Simulation summary

We ran r²SCAN on Ca2Gd2O5 (space group Cmcm) and found that its highest magnetic moment on any atom is 6.85 μ_B, its magnetisation μ_0M is 0.00 T and its energy of the lowest non-ferromagnetic order relative to the ferromagnetic state is -2 meV per magnetic atom.